| compound | method | Al-N distance in the transition state (breaking bond) [Å] | magnitude of the transition state's imaginary frequency (rigid slab) [cm-1] | net Bader charge on the adsorbate in the transition state [e] | zero-point correction to the forward barrier [eV] |
|---|---|---|---|---|---|
| formation of Al(N(CH3)2)(Cp)* and N(CH3)2* from Al(N(CH3)2)2(Cp)* on RuAl(110) terminated by both Al and Ru atoms | rev-vdW-DF2 | 2.49 | 304 | -0.30 | -0.06 |